{"formula": "loss of one H atom from adsorbed CH3C(CH2)C(CH2)CH2 to the Ru(10-15) surface, leaving CH3C(CH)C(CH2)CH2* and H*", "xc": "r2SCAN+rVV10//rev-vdW-DF2", "remark": "the same calculation in rev-vdW-DF2 missed its lab check", "activation barrier from the adsorbed reactant [eV]": 0.67}
{"formula": "the reaction Ti(CH3CH(CH3)O)4(NH2)* → Ti(CH3CH(CH3)O)3(NH2)* + CH3CH(CH3)O* on N/Ti-terminated TiN(100)", "xc": "r2SCAN+rVV10//rev-vdW-DF2", "remark": "the same calculation in rev-vdW-DF2 missed its lab check", "activation barrier from the adsorbed reactant [eV]": 1.43}